Simulation summary

With r2SCAN, we obtain for YbPtO3 [Cmcm, orthorhombic] a net moment of 0.00 μB/atom.

With r2SCAN+rVV10, we obtain for C6H12MnN8O2 [C2/c] a net moment of 0.00 μB/atom.

Calculations on LaMgOsO6 [P312, trigonal] with r2SCAN yield a net moment of 0.11 μB/atom.

With r2SCAN+U, we obtain for K2Co2F7 [Ama2, orthorhombic] a net moment of 0.00 μB/atom.

With r2SCAN, we obtain for Ca6GaSi2 [Immm, orthorhombic] a net moment of 0.17 μB/atom.

With r2SCAN+U, we obtain for RbFeP3O9 [P1] a net moment of 0.00 μB/atom.

With r2SCAN+rVV10, we obtain for K2CdU2Se6 [C2/m] a net moment of 0.36 μB/atom.

With r2SCAN+U, we obtain for Tl2UPuBr8 [P2/m, monoclinic] a net moment of 0.00 μB/atom.

Calculations on Fr2Np(AsO4)2 [I4_1/amd, tetragonal] with r2SCAN+U yield a net moment of 0.23 μB/atom.

With r2SCAN, we obtain for L21 Ru2MnGa a net moment of 0.00 μB/atom.

With r2SCAN, we obtain for FeCo5 [Cmmm, orthorhombic] a net moment of 1.97 μB/atom.

Calculations on NiGeAsO6 [P-31c] with r2SCAN+U yield a net moment of 0.33 μB/atom.